Computed values

Crystal  Space group  System  Theory  Remark  Result
monoclinic HfO2  P21/c  Sr on Hf's site next to interstitial H, net spin 1 μB at charge 0 and 0 μB at charge -1  DD-r2SCAN  one charge is never the lowest (negative U); from an extrapolated curve; such barriers missed their lab check, and real ones can be far lower  Marcus barrier for electron capture in charge state 0 2.20 eV
beta-Si3N4  -  Sb_N, on the N site with 3 Si neighbours at a mean 1.74 Å, net spin 0 μB at charge 0 and 1 μB at charge -1  HISS  it has rearranged away from the named sites; one charge is never the lowest (negative U); the carrier changes its orbital on the way; such barriers missed their lab check, and real ones can be far lower  Marcus barrier for electron capture in charge state 0 0.03 eV
Si  -  S_Si-Sn_Si associate, net spin 1 μB at charge +1 and 0 μB at charge 0  DD-r2SCAN  such barriers missed their lab check, and real ones can be far lower  Marcus barrier for electron capture in charge state +1 0.65 eV
α-quartz SiO2  -  C_Si, net spin 1 μB at charge +1 and 0 μB at charge 0  DD-r2SCAN  other motions may carry the capture; one vibration describes it poorly; the carrier changes its orbital on the way; such barriers missed their lab check, and real ones can be far lower  Marcus barrier for electron capture in charge state +1 2.30 eV
GaN  -  Ca_Ga-V_N associate, net spin 1 μB at charge +1 and 0 μB at charge 0  DFT (r2SCAN)  from an extrapolated curve; such barriers missed their lab check, and real ones can be far lower  Marcus barrier for electron capture in charge state +1 0.42 eV; classical hole capture barrier at charge 0 from the configuration coordinate diagram 0.04 eV; Eb (Marcus), hole capture, q = 0 0.05 eV
4H-SiC  P63mc  F_C-V_Si associate, on the hexagonal site of C and the quasi-cubic site of Si, net spin 0 μB at charge -1 and 1 μB at charge -2, in a metastable form at charge -2  hybrid DFT (HSE06)  other motions may carry the capture; such barriers missed their lab check, and real ones can be far lower  Eb (Marcus), hole capture, q = -2 2.08 eV
bixbyite In2O3  Ia-3  vacancy of O next to interstitial H, net spin 1 μB at charge +2 and 0 μB at charge +1, in a metastable form at charge +2  DFT (r2SCAN)  one charge is never the lowest (negative U); the pair isn't bound at some charges; one vibration describes it poorly; the carrier changes its orbital on the way; from an extrapolated curve; such barriers missed their lab check, and real ones can be far lower  Marcus barrier for electron capture in charge state +2 0.15 eV
Ge  -  V_Ge-F_i associate, net spin 1 μB at charge 0 and 2 μB at charge -1  DD-r2SCAN  the spin is unsure; such barriers missed their lab check, and real ones can be far lower  Marcus barrier for electron capture in charge state 0 0.46 eV; Eb (Marcus), hole capture, q = -1 0.10 eV